Computed values

- BiSbTe$_3$, 2D sheet, in-plane ε$_{xx}$ = ε$_{yy}$ = -1.5%: PBEsol CBM depth below vacuum 4.11 eV